Simulation summary

monoclinic NaCr$_2$RhO$_8$ (space group C2/m, #12) by r2SCAN => ΔE$_{hull}$ 0.0 meV/atom, E$_{coh}$ 4.73 eV per atom, mass density 3.75 g/cc
trigonal K$_2$PtF$_6$ (space group P$\bar{3}$m1, #164) by r²SCAN + spin-orbit coupling => r²SCAN bandgap including SOC 2.97 eV
tetragonal LaAg$_8$Al$_4$ (space group I4/mmm, #139) by r2SCAN => perceptual lightness L* 83, color coordinate a* 0.00, yellowness (b*) 5, chroma in the CIE L*a*b* colour space 5
CoCr2Se4 (space group Fd-3m) by HSE06 => computed E$_{gap}$ 1.1 eV